Computed values

According to PBEsol ΔSCF on r2SCAN+rVV10 geometries, an F atom (in C4F5; bonded to C; F-C 1.36 Å; one of 3 alike) of reacted hexafluorobutadiene (split into F (on Hf) and C4F5 (on O)) on hydroxyl-terminated monoclinic HfO2 (-111) (terminal OH: 2.3 nm⁻², bridging OH: 2.3 nm⁻², H2O: 2.3 nm⁻²) (adsorbed at an areal density of 0.76/nm²) (remark: not checked against measurements; other products may be lower) has a core-level F 1s binding-energy shift (relative to F bonded to C in gaseous C4F6, a weighted mean over 6 such atoms) of -2.38 eV.